Calculated properties

tetragonal HgRb2C4N4 (No. 141); HSE06; calculated maximum gap around the Fermi energy 7.370 eV; calculated HOMO-LUMO gap 7.370 eV
thortveitite-type indium digermanate, Re substitutional on Ge, 1/8 substitution; PBEsol (remark: doubtful: the moment doesn't fit the electron count, so bands are partly filled on this k-mesh); calculated maximum gap around the Fermi energy 1.993 eV; calculated HOMO-LUMO gap 0.000 eV; vs lab value: undoped In2Ge2O7 (C2/m): band gap = 4.43 eV
FrAsH (C2/m), neutral F interstitial, 36-atom cell; HSE06; calculated maximum gap around the Fermi energy 0.990 eV; calculated HOMO-LUMO gap 0.000 eV
rhombohedral SnPbSe2 (No. 166), Br substitutional on Se (next to 6 Pb), 1/16 substitution; LDA; calculated maximum gap around the Fermi energy 0.273 eV; calculated HOMO-LUMO gap 0.000 eV